Computed values

LuZrPtAu$_{3}$ intermetallic (space group Cm) by GGA-PBE (remark: doubtful: the cell and its end members may not have kept one structure) → mixing enthalpy with respect to C2/m LuZrAu$_{4}$ and C2/m LuZrPt$_{4}$ -64.61 meV atom⁻¹